Computed values

WC predicts that α-zirconium has a mean density of states in a window of roughly ±0.2 eV centred on E_F of 1.028 states/eV per atom.